Within BEEF-vdW, orthorhombic Co2PtPdCuSi (Pmm2) (superlattice period 1 + 1) (remark: doubtful: it includes the strain energy of another functional's geometry) is found to have an enthalpy of formation of 0.1 eV atom⁻¹.

Within GGA-PBEsol, rhombohedral Zr2V3W (R-3m) is found to have a density of states within about 0.4 eV of the Fermi energy of 1.395 states/eV per atom, an isotropic shear modulus μ (Hill approximation) of 37.28 GPa, a Young's modulus E in the Hill approximation of 104.2 GPa, a C11 of 211.0 GPa, a C12 of 135.2 GPa and a C13 of 153.5 GPa.

Within r²SCAN, hexagonal La2NiCuAs2 (P-6m2) is found to have an enthalpy of formation of -1.1 eV atom⁻¹.

WPtRhCo (Ama2) (1 + 1 superlattice) was studied in SevenNet-0 (machine-learned potential), where its isotropic shear modulus μ (Hill approximation) equals 56.01 GPa, its Young's modulus E in the Hill approximation equals 156.0 GPa, its Γ-point frequency of the computational cell's topmost phonon branch equals 208.2 cm⁻¹, its polycrystalline Poisson's ratio ν (Hill average) equals 0.392, its longitudinal wave speed cL in a polycrystal equals 4.448 km s⁻¹ and its speed of sound (shear waves, polycrystal) equals 1.873 km s⁻¹.